[ωB97M-V/SMD//B3LYP-D4 with no outer waters] [CrO₃(C₂H₅NO₂)] in water, tetrahedral, singlet, ligand bound by 1 carboxyl O, protonated at amine N; ligand, in any protonation state: glycinate: Cr charge in Knizia's intrinsic atomic orbital scheme = 1.42 e, Knizia IAO charge on the glycinate ligand = 0.39 e, mean IAO charge per oxido ligand = -0.60 e, net atomic charge of the most positive H from IAO population analysis = 0.398 e